Calculated properties

Within transition-state theory on r²SCAN+rVV10, a single Ga adatom on the Cu(110) surface (remark: this method missed its lab check on barriers) is found to have a k_hop,2 per path, second-easiest direction (T = 25 °C) of 0.0025 s⁻¹, a k_hop,2 per path, second-easiest direction (T = 100 °C) of 2.8 s⁻¹, a k_hop,2 per path, second-easiest direction (T = 250 °C) of 8400 s⁻¹ and a k_hop,2 per path, second-easiest direction (T = 400 °C) of 710000 s⁻¹. a single manganese adatom on a bare NiAl(110) surface was studied in transition-state theory on RPBE with r²SCAN+rVV10's prefactor (remark: the same calculation in r2SCAN+rVV10 missed its lab check on barriers), where its k_hop,2 per path, second-easiest direction (T = 25 °C) equals 42000 s⁻¹, its k_hop,2 per path, second-easiest direction (T = 100 °C) equals 1.6e+06 s⁻¹, its k_hop,2 per path, second-easiest direction (T = 250 °C) equals 9.6e+07 s⁻¹ and its k_hop,2 per path, second-easiest direction (T = 400 °C) equals 9.4e+08 s⁻¹. Within transition-state theory on PBEsol, a single Ti adatom on the W(211) surface (remark: the same calculation in r2SCAN+rVV10 missed its lab check on barriers) is found to have a k_hop,2 per path, second-easiest direction (T = 25 °C) of 4.4e-31 s⁻¹, a k_hop,2 per path, second-easiest direction (T = 100 °C) of 2.1e-22 s⁻¹, a k_hop,2 per path, second-easiest direction (T = 250 °C) of 1.7e-12 s⁻¹ and a k_hop,2 per path, second-easiest direction (T = 400 °C) of 5.2e-07 s⁻¹. Within transition-state theory on PBEsol with r²SCAN+rVV10's prefactor, a single Zr adatom on bare α-quartz SiO2(0001), closed by siloxane bridges (remark: the same calculation in r2SCAN+rVV10 missed its lab check on barriers) is found to have a k_hop,2 per path, second-easiest direction (T = 25 °C) of 9.2e+08 s⁻¹, a k_hop,2 per path, second-easiest direction (T = 100 °C) of 4.7e+09 s⁻¹, a k_hop,2 per path, second-easiest direction (T = 250 °C) of 3e+10 s⁻¹ and a k_hop,2 per path, second-easiest direction (T = 400 °C) of 8.3e+10 s⁻¹.